First-principles data

When an oxygen interstitial in beta-Ga2O3 (overall spin moment 1 μB when the defect charge is -1, 0 μB when it is -2, metastable arrangement when it is -2) is calculated with r²SCAN (remark: one charge is never the lowest (negative U); a lower electronic state was found; such energies were too low in their lab check), the vertical photoionization energy (electron release from charge -2) is 2.35 eV.
We ran r²SCAN-D4/SMD//B3LYP-D4 on the Si–Si bond-breaking reaction of OH⁻ with SiH3-SiH3, a cluster model for silicon, in water (no further explicit waters, etchant at 1 mol/L, associative path) (remark: this method missed its lab check; the vibrations don't confirm a saddle; with so few waters the separated reactants lie too high, so the etchant seems too reactive) and found that its Gibbs energy of the first transition state relative to the separated reactants (Si-O forms, 25 °C) is 25.4 kJ/mol.
We ran LAK on r²SCAN geometries on a Ga atom (neighbours O at 1.86, 1.91 and 1.92 Å; nearest metal Ga at 2.92 Å; 2.04 Å from the defect) with the most spin in its sphere at an O vacancy holding one H (charge 0; as H on metal; the missing O was bonded to 2 Ga and 1 Zn; nearest metals Ga at 1.8 Å, Ga at 2.0 Å, Zn at 2.4 Å, Ga at 3.6 Å and Ga at 3.6 Å) in amorphous Ga-Zn oxide (Ga:Zn = 2:1) (remark: a learned potential made the glass; it may ionize in a larger cell; this form is never the stable one in HSE06) and found that its net s spin on the atom (in its PAW sphere) is 0.209 electrons, its net p spin on the atom (in its PAW sphere) is 0.116 electrons and its net d spin on the atom (in its PAW sphere) is -0.005 electrons.
When the oxidative addition PtCl2(CO)(g) + SiHCl3(g) → PtH(SiCl3)Cl2(CO)(g) is calculated with r²SCAN-D4//ωB97X-D3(BJ) (remark: the same calculation in ωB97M-V missed its lab check on activation energies), the activation enthalpy at 298 K (from separated reactants, singlet path) is -31.7 kJ/mol.
When the sulfur-titanium pair (S_C–Ti_Si) in 4H-SiC (P63mc) (4H polytype, charge +1, spin 1/2, on the quasi-cubic site of C and the quasi-cubic site of Si, about Cs symmetry, nucleus: C with 3 Si at 1.83 to 1.87 Å and 1 Ti at 1.97 Å, 1.97 Å from the atom with the most spin) is calculated with HSE06 (remark: not fully relaxed), the isotropic ¹³C hyperfine coupling a is -9.04 MHz, the axial ¹³C hyperfine coupling b (A∥ = a + 2b) is 0.77 MHz, the net spin on the atom (in its Voronoi cell) is -0.011 electrons, the net s spin on the atom (in its PAW sphere) is -0.002 electrons and the net p spin on the atom (in its PAW sphere) is -0.014 electrons.
We ran r²SCAN ΔSCF on the copper-lithium pair (Cu_Zn–Li_i) in O1 Zn1 (charge 0, atom: Zn with 4 O at 1.93 to 2.06 Å and 1 Cu at 2.42 Å, 2.4 Å from the defect) (remark: such values missed their lab check, which had only other elements) and found that its core-level Zn 2p binding-energy shift (relative to the perfect crystal) is 0.18 eV, its initial-state part of the Zn 2p shift (relative to the perfect crystal) is 0.35 eV and its final-state (screening) part of the Zn 2p shift (relative to the perfect crystal) is -0.17 eV.
We ran LAK on r²SCAN geometries on an O atom (bonded to 1 Ga and 3 Zn; to 1 Ga and 2 Zn without the defect; 3.10 Å from the defect) at interstitial H (charge -1; as H on metal; nearest metals Zn at 1.6 Å, Zn at 1.7 Å, Ga at 2.8 Å, Ga at 3.3 Å and Zn at 3.4 Å) in amorphous Ga-Zn oxide (Ga:Zn = 1:1) (remark: such values missed their lab check; a learned potential made the glass; usually not the lowest form at this charge; includes a lasting rearrangement of the glass; the sign means little, as η is near 1) and found that its quadrupole coupling C_Q of ¹⁷O is -2.27 MHz.
We ran r²SCAN+rVV10 on Na/Ta co-doped SrTiO3 perovskite (2 Na replacing Sr and 2 Ta replacing Ti per 8 f.u.) (SG Cm, 1 SQS, stress = 0, pseudocubic a ≤ b ≤ c) (remark: not checked against measurements) and found that its lattice constant a is 3.899 Å, its lattice constant b is 3.910 Å, its lattice constant c is 3.910 Å, its volume per formula unit is 59.59 Å³, its mean bond angle at the anions that join octahedra is 167.4 degrees and its largest deviation of a cell angle from 90° is 0.2 degrees.
We ran RPBE on F at the Σ11 (332)[1-10] symmetric tilt grain boundary in fcc Cu (one solute atom per 1.20 nm²) (remark: only its sign in r2SCAN was checked against measurements) and found that its Rice-Wang change in the work of separation per solute atom (negative if embrittling) (solute left where the cleavage finds it) is -1.02 eV.
We ran optB88-vdW//rev-vdW-DF2 on SiH2SiH2* → 2 SiH2* on the Si-terminated HfSi(210) surface (b < c < a) (remark: the same calculation in rev-vdW-DF2 missed its lab check) and found that its activation barrier from the adsorbed reactant is 0.87 eV.
We ran RPBE//rev-vdW-DF2 on SiHI2 on Si-terminated tetragonal WSi2(112) with 6.4 preadsorbed Br atoms per nm² (slab cell with a surface area of 1.24 nm²) (remark: the same calculation in rev-vdW-DF2 missed its lab check on clean surfaces; the surface itself rearranges; the layer rearranges into a higher form than its reference, and a lower one may exist; an adsorbed state may be short-lived; the layer has a lower arrangement that the search missed) and found that its change in adsorption energy from the clean surface (positive if weaker) is 1.94 eV.
When an O atom (bonded to 1 In and 2 Zn; 2.94 Å from the defect) at interstitial H (charge +1; as a hydroxyl; nearest metals Zn at 2.5 Å, Ga at 2.5 Å, Zn at 2.5 Å, In at 2.7 Å and In at 2.7 Å) in amorphous InGaZnO_x (In/Ga/Zn molar ratio 2/1/2) is calculated with HSE06 on r²SCAN geometries (remark: such values missed their lab check; a learned potential made the glass; includes a lasting rearrangement of the glass), the quadrupole coupling C_Q of ¹⁷O is -1.79 MHz.
We ran RPBE//rev-vdW-DF2 on the reaction Rh(cod)(Cp)* → Rh(Cp)* + cod* on Rh(211) precovered with 11.2 H per nm² (1.78 nm² cell, cod: 1,5-cyclooctadiene) (remark: DFT didn't follow the whole path) and found that its energy of the transition state relative to the gas-phase reactant is 2.61 eV.
We ran optB86b-vdW on r²SCAN geometries on indium diffusion by exchange with a vacancy in cubic Mo3 Si1 (Pm-3n) (substituting for Mo, as a complex with a vacant Mo site) (remark: the same calculation in r2SCAN missed its lab check; an upper bound) and found that its activation energy of diffusion at a fixed vacancy concentration is 1.68 eV.
When Ir on Zn's site in ZnInGaO4 (R3m) (ordered model, charge +3, no free-carrier scattering, 1e20 defects/cm³) is calculated with r²SCAN + T-matrix and Boltzmann transport (remark: this method missed its lab check on dopants that give free carriers; the defect's scattering is probably a little low; the real, disordered material conducts heat much less well), the mean phonon-defect scattering rate from the force-constant change alone (0.5 THz) is 0.041 ns⁻¹, the mean phonon-defect scattering rate from the force-constant change alone (1 THz) is 0.97 ns⁻¹, the mean phonon-defect scattering rate from the force-constant change alone (1.5 THz) is 8.5 ns⁻¹, the mean phonon-defect scattering rate from the force-constant change alone (2 THz) is 58 ns⁻¹, the mean phonon-defect scattering rate from the force-constant change alone (3 THz) is 97 ns⁻¹ and the mean phonon-defect scattering rate from the force-constant change alone (4 THz) is 120 ns⁻¹.
When a surface W atom (bonded to 10 W, and to O and C of the adsorbate; 0.1 Å above the adsorbate-free surface's top heavy atom; one of 2 alike) beside intact adsorbed RuCpEt(CO)2 on bare W(110) (coverage 0.88 per nm²) is calculated with RPBE ΔSCF on r²SCAN+rVV10 geometries (remark: its lab check passed, but had no case like this), the core-level W 4f7/2 binding energy (from the Fermi level, calibrated to one measured line) is 31.31 eV and the core-level W 4f7/2 binding-energy shift (relative to the substrate's own line) is -0.08 eV.